DFT results

At the PBE level, Ta2O5 (ditantalum pentoxide) [I4/mmm, #139] (at 10 GPa) shows a calculated electronic band gap of 1.96 eV. Experiment gives Ta2O5 (phase not stated) at ambient pressure a band gap of 4.2 eV (300 K).
According to HSE06@PBE, scheelite-type hafnium germanate has a calculated electronic band gap of 6.24 eV.